{"formula": "gas-phase dissociative electron attachment e⁻ + TiCpBr2 → TiBr2⁻ + Cp", "xc": "B2GP-PLYP-D3(BJ)//ωB97X-D3(BJ)", "remark": "not checked against measurements; a ground state's spin is unsure", "thermochemical threshold energy at 0 K [eV]": 2.80}
{"formula": "bixbyite indium oxide", "sg": "#206", "case": "N-vacancy pair (N_O–Vac_In), charge +2, on the In site with 6 O at 2.13 to 2.23 Å, atom: O with 1 N at 1.26 Å and 1 In at 2.39 Å, 1.3 Å from the defect", "xc": "HSE06 ΔSCF on r2SCAN geometries", "remark": "such values missed their lab check", "core-level O 1s binding-energy shift (relative to the perfect crystal) [eV]": 4.15}